Computed values

Crystal & Space group & Case & Theory & Frequency of the lowest Γ-point optical mode (negative values denote imaginary frequencies) [1/cm] \\
\hline
MgHg3STe3 & Amm2 & - & PET-OMat-S (machine-learned potential) & 15.80 \\
KNa2P & Pmmn & +1.5% biaxial strain in the (001) plane & PET-OMAD-S (machine-learned potential) & 54.10 \\
BN & F-43m & +3.6% uniaxial strain along [001] & r2SCAN & 989.1 \\
WC-type MoP & - & +2.4% uniaxial strain along [1-100] & HSE06 & 409.9 \\